DFT results

With r2SCAN+rVV10 with HSE06 band edges, we obtain for wurtzite-kesterite Ag$_{2}$ZnSiS$_{4}$(010) with a rutile-type RuO$_{2}$(110) overlayer (remark: this method failed a lab check: a barrier's change between two metals on one substrate) an n-type barrier height of 2.06 eV and a p-type barrier height of 0.92 eV.
With r2SCAN, we obtain for TiGe$_{2}$/diamond(111) an interfacial energy γ of 1.85 J/m^2.
With r2SCAN, we obtain for a-ZrO$_{2}$ with a crystalline TiW overlayer (remark: a learned potential made the glass; this method failed its lab check) an effective work function of 3.727 eV.
Calculations on Pna21 CdP2(100) on Ia-3 Y2O3(110) with r2SCAN+rVV10 yield a W$_{sep}$ of 1.02 J/m^2, a minimum distance across the interface d$_{min}$ of 2.24 Å and an interface dipole of 1.47 eV.
Calculations on a film of Cr(110) on fluorite-structured PbF$_{2}$(110) with r2SCAN+rVV10 (remark: this method failed a lab check: a work of adhesion's change between two substrates) yield a W$_{sep}$ of 1.49 J/m^2, a W$_{ad}$ (capped at 2γ_metal) of 1.49 J/m^2 and a wetting angle θ of 122 deg.
Calculations on Er$_{3}$Si$_{5}$/Si(001), with interfacial Sr with r2SCAN yield an interfacial energy γ of 0.67 J/m^2.
With r2SCAN+rVV10 with HSE06 band edges, we obtain for the tetragonal AlInAs$_{2}$(100) [zincblende (110)]/tetragonal InGaAs$_{2}$(112) [zincblende (110)] interface, fit 3 (remark: not checked against measurements) a band offset VBM(AlInAs$_{2}$) − VBM(InGaAs$_{2}$) of -0.27 eV and a band offset CBM(AlInAs$_{2}$) − CBM(InGaAs$_{2}$) of 0.57 eV.
With r2SCAN, we obtain for ReSi/InAs(110) an interfacial energy γ of 1.73 J/m^2.
Calculations on the B1 KF(100)/tetragonal SrTiN$_{2}$(001) interface with r2SCAN+rVV10 with HSE06 band edges yield a band offset VBM(KF) − VBM(SrTiN$_{2}$) of -5.59 eV and a band offset CBM(KF) − CBM(SrTiN$_{2}$) of 0.89 eV.
Calculations on Pnma GeSe(001) on I4/mmm Ba4As2O(001) with r2SCAN+rVV10 yield a W$_{sep}$ of 0.94 J/m^2, a minimum distance across the interface d$_{min}$ of 2.35 Å and an interface dipole of 0.35 eV.
Calculations on a film of tetragonal Ni$_{3}$P(110) on orthorhombic Zn$_{2}$SnO$_{4}$(001) [spinel (100)] with r2SCAN+rVV10 yield a minimum distance across the interface d$_{min}$ of 1.62 Å and an interface dipole of 0.50 eV.
Calculations on a film of cubic Fe(110) on orthorhombic ScAlN$_{2}$(110) [wurtzite (10-10)] with r2SCAN+rVV10 (remark: this method failed a lab check: work of separation) yield a W$_{sep}$ of 2.62 J/m^2.